| Crystal | Symmetry | System | Method | Remark | Result |
|---|---|---|---|---|---|
| NbW4CN4 | P3m1, trigonal | B_{N} (site 2 of 4), 1 out of 16 | HSEsol | - | DOS near EF (about ±0.4 eV) 0.303 states/eV per atom |
| V7Ni | Im-3m, cubic | Co_{Ni}, 1 out of 4 | DFT (r2SCAN) | - | unit-cell parameter a 5.887 Å; average bond length at the dopant site (8 nearest neighbors) 2.519 Å; relative change in volume per atom -0.179 % |
| In3GaAs3Sb | P1, triclinic | In_{Sb}^×, supercell size: 32 atoms | HISS | - | calculated HOMO-LUMO energy gap ΔEHL 0.149 eV |
| AuAg4In | P3m1 | - | SOGGA | doubtful: it includes the strain energy of another functional's geometry | formation energy 0.03 eV atom⁻¹ |
| Na4SnSe4 | P-421c, tetragonal | (001) slab, t_film = 10.9 Å | DFT (r2SCAN) | - | ionization potential (IP) 5.91 eV |
| Nb3Mo2Ru | - | (010) film, about 14 Å thick ({110} on the underlying cubic axes), with Pt for the outermost Ru | DFT (LDA) | doubtful | DOS near EF (about ±0.2 eV) 0.756 states/eV per atom |
| full-Heusler FeCo2Ga | - | - | DFT (r2SCAN) | - | DOS near EF (about ±0.2 eV) 0.399 states/eV per atom; Fermi velocity averaged over the Fermi surface 4.906 10⁵ m/s; near-EF spin polarization -7.75 %; maximum site-projected spin moment 2.961 μB |
| NbGaF6 | Fm-3m, cubic | - | DFT-PBEsol | - | formation energy -2.76 eV atom⁻¹ |
| Zr3VIn2C2 | P3m1, trigonal | B_{C} (next to 3 V and 3 Zr), 1 out of 8 | r²SCAN+D3(BJ)-ATM | - | near-EF spin polarization 5.10 %; maximum site-projected spin moment 1.161 μB |
| 1T-stannic sulfide | - | S_{Sn}^×, S-rich limit, 27-atom supercell | r²SCAN+D3(BJ) | - | ΔEf 1.63 eV |
| TiC2O6 | P21/c, monoclinic | - | hybrid DFT (HSE06) | - | calculated largest gap near EF 3.474 eV; calculated HOMO-LUMO energy gap ΔEHL 3.474 eV |
| Pd5Cu2Sb | Fmmm, orthorhombic | Zn_{Cu}, 1 out of 8 | DFT (LDA) | - | DOS near EF (about ±0.4 eV) 0.499 states/eV per atom |
| NaAgF2 | C2/m, monoclinic | (100) slab, t_film = 13.6 Å | r²SCAN+D4 | - | surface energy 0.33 J m⁻² |
| Ti3Ag3S8 | R-3m | Sn substituting for Ti, 1 in 6 | hybrid DFT (HSE06) | - | energy of substitution 3.03 eV |
| GaIn2N3 | Cc, monoclinic | - | GW (G0W0@HSE06) | - | median energy of optical excitations 6.593 eV |
| WPt5 | R32, rhombohedral | Va_{W}^×, W-rich limit, 24-atom supercell | SOGGA | - | ΔEf 2.43 eV |
| Ba2Rh | P-3m1, trigonal | Rh_{i}^×, Rh-rich limit, 36-atom supercell | PET-MAD-S 1.6 (machine-learned potential) | doubtful: the cells may differ in a second way, such as a distortion that only some of them made, so their differences needn't come from the stated change | ΔEf 0.59 eV |
| Ag9Cu | P2/m, monoclinic | - | MS-B86bl | doubtful: it includes the strain energy of another functional's geometry | formation energy 0.03 eV atom⁻¹ |
| NiAuSn2 | Pmmn, orthorhombic | (100) slab, t_film = 7.7 Å | DFT (r2SCAN) | - | DOS near EF (about ±0.2 eV) 0.518 states/eV per atom |
| RbGaPH | P3m1 | - | DFT (r2SCAN) | - | electron effective mass m* 0.16 mₑ |
| CaZnP | C2/m, monoclinic | - | hybrid DFT (HSE06) | - | electron effective mass m* 0.48 mₑ |
| Hg2AlGa3Se4Te4 | C2, monoclinic | - | hybrid DFT (HSE06) | - | calculated band-gap energy 1.55 eV |
| HfSn2Se6 | R-3 | Te substituting for Se, 1 in 24 | optB88-vdW | doubtful: it includes the strain energy of another functional's geometry | energy of substitution 0.32 eV |
| Rh3In4 | R-3m, rhombohedral | (0001) slab, t_film = 21.7 Å | DFT-PBEsol | - | electron work function 4.37 eV |